## gas-phase dissociative electron attachment e⁻ + ZnCl2(NHMe2) → ZnCl2⁻ + HNMe2
r2SCAN-D4//ωB97X-D3(BJ) results
remark: not checked against measurements
0 K thermochemical threshold energy: -0.11 eV

## tetragonal HfSiO4 (space group I41/amd), Al interstitial
HSE06 results
remark: a lower state may be missing; the guest may have taken a host atom's site; the carriers may be the host's own; a charge may not be stable; this method missed its lab check
q_min (lowest stable charge state): -3 e

## orthorhombic NiSi (space group Pnma), randomly placed interstitial C atoms, 6.2 for every 100 sites of the host lattice, starting from the site picked by a density functional theory search
PBEsol results
remark: the interstitials may not be on their most stable site; a cell changed shape, which a film might not allow; not fully relaxed
typical C–C nearest-neighbor distance: 4.10 Å
typical dNN(C→Ni): 1.92 Å
typical dNN(C→Si): 1.83 Å
typical Ni–Ni nearest-neighbor distance: 2.59 Å
typical dNN(Ni→Si): 2.27 Å
typical Si–Si nearest-neighbor distance: 2.64 Å

## Si(100)-(2×1) with mixed OH/H termination, one OH and one H on every dimer, all OH on a common side of the row, etch step (*Si)2(*SiH)Si(OH) + H2O(g) + H2O(g) → (*Si)2Si(OH)2 + *SiH2 + H2O(g) (H2O breaking the Si-Si dimer bond, with a second H2O as the proton's relay), 1.18 nm² slab cell
r2SCAN+rVV10 results
Si-O distance of the newly formed bond in the product: 1.65 Å
Si-H distance of the newly formed bond in the product: 1.48 Å

## wurtzite GaN, N interstitial, charge +2, spin 1/2, about C1 symmetry, nucleus: N with 4 Ga at 1.88 to 1.96 Å, 3.69 Å from the atom with the most spin
r2SCAN on HSE06 geometries results
e²Qq/h (¹⁴N): 0.58 MHz
net spin within the atom's Voronoi cell: 0.028 electrons

## MoOCl4* → MoOCl3* + Cl* on Mo(110) precovered with 5.3 O/nm², slab cell with a surface area of 1.12 nm²
RPBE//rev-vdW-DF2 results
remark: it may split as it lands; the layer rearranges into a higher form than its reference, and a lower one may exist; the top lies below the separated reactants or products
reverse reaction barrier with respect to separately adsorbed products: 0.76 eV

## bcc W, geometry optimized at the r²SCAN level
HSE06 results
ballistic conductance per unit area across the (001) plane: 0.796 ×10¹⁵ S/m²
ballistic conductance per unit area across the (110) plane: 0.713 ×10¹⁵ S/m²
ballistic conductance per unit area across the (111) plane: 0.750 ×10¹⁵ S/m²

## YAG (Al5Y3O12) (space group Ia-3d), Zn at the Y position
r2SCAN with HSE06 band edges + a polaron self-interaction correction results
remark: the host's gap may be too narrow; this method missed its lab check
(0/-) defect level above the top of the valence band: 1.70 eV
(0/-) defect level below the bottom of the conduction band: 4.55 eV

## α-cristobalite SiO2(101) with 4.9 single silanols per nm², C atom (in C4H12NSi; bonded to 3 H and Si; one of 2 alike) of the adsorbed product of the step O-H* + SiMe2(NMe2)2 → O-SiMe2(NMe2)* + HNMe2, coverage 0.61 per nm²
PBEsol ΔSCF on r2SCAN+rVV10 geometries results
remark: not checked against measurements; the product may have lower forms
carbon 1s core-level shift (CLS) vs. the C atom with 3 H and one Si as nearest neighbours in the free SiMe2(NMe2)2 molecule: 0.46 eV

## wurtzite AlN (space group P63mc), B on Al's site next to interstitial N, charge +3, atom: Al with 4 N at 1.83 to 2.31 Å, 3.1 Å from the defect
HSE06 ΔSCF on r2SCAN geometries results
remark: such values missed their lab check, which had only other elements
Al 2p binding energy shift with respect to the pristine bulk: 2.14 eV

## monoclinic ZnGaInO4 (space group P2/m), N at the O position paired with Al at the Ga position, cation-ordered cell, minimum-energy defect configuration for every charge state
HSE06 results
remark: the supercell may bias an open shell's anisotropy; not checked against measurements
dE_f/dε_∥ ((001) biaxial strain, tension positive, charge state +2, EF = E_VBM): 129 meV/%
dE_f/dε (uniaxial stress ∥ [100], tensile ε > 0, q = +2, EF = E_VBM): -20 meV/%

## hexagonal Ti5Ge3 (space group P63/mcm), geometry optimized at the r²SCAN level
HSE06 + Boltzmann transport with a constant mean free path results
remark: the same calculation in r2SCAN missed its lab check; a component's sign depends on the scattering that is assumed
ordinary RH at 295 K (H ∥ a, low-field limit, negative if electron-like): 2.22 ×10⁻¹⁰ m³/C
normal Hall coefficient at 295 K in a weak magnetic field parallel to c (negative for n-type conduction): 11.7 ×10⁻¹⁰ m³/C
ordinary ⟨RH⟩ (295 K, B → 0, orientation average): 5.37 ×10⁻¹⁰ m³/C